Simulation summary

Q: What does r²SCAN+D3(BJ)-ATM give for CaHf$_{2}$O$_{6}$Zn (space group Imm2)?
A: The hole conductivity effective mass (directional harmonic mean) is 1.144 m_0.

Task: estimate the GGA-PBEsol result for Ba2P (space group I41/amd) (on the lattice of Sr2P).
Answer: product of resistivity and electron mean free path along the c direction 53.70 10⁻¹⁶ Ω m²

Task: estimate the optB86b-vdW result for molybdenum dinitride (space group P6$_{3}$/mmc) (+1.6% [1$\bar{1}$00] uniaxial strain).
Answer: strain-induced change in total energy 3.130 meV per atom and uniaxial stress (tension positive) 6.992 GPa

Q: What does r2SCAN meta-GGA give for CrNaS$_{4}$Ti (space group Cm) (P = 10 GPa)?
A: The cell volume per atom is 16.9 Å^3/atom.

Task: estimate the HSE06 hybrid DFT result for BaCdB₂O₅ (space group C2) (in the BaMgB₂O₅ lattice).
Answer: calculated minimum vertical band gap 5.007 eV

Q: What does PET-MAD-S 1.6 (machine-learned potential) give for MgHg4S5 (space group I-4m2) (remark: without LO-TO splitting)?
A: The maximum zone-center phonon frequency (no LO-TO splitting) is 346 1/cm.

Task: estimate the GGA-PBEsol result for PtTiZn (space group P4mm).
Answer: ΔH$_{f}$ -0.62 eV atom⁻¹

Q: What does HSE06 hybrid DFT give for Co3Al2Ge (space group Cmmm) (remark: without LO-TO splitting)?
A: The maximum zone-center phonon frequency (no LO-TO splitting) is 362 1/cm.